With r²SCAN, we obtain for LaCuTe2 in Pnma, #62 an electronic permittivity by r2SCAN of 11.77.
With r²SCAN, we obtain for the HgSi2O4 (101) surface in Imma, #74 (remark: may be polar) a surface energy of 1.13 J/m².